Simulation summary

triclinic K2Mn(SeO4)2·2H2O in P-1 by r²SCAN+U → bulk over shear modulus 1.99, longitudinal sound speed 4.17 km/s, transverse sound speed 2.29 km/s, mean sound speed 2.55 km/s, Debye temperature 324 K, minimum lattice thermal conductivity 0.89 W/(m K)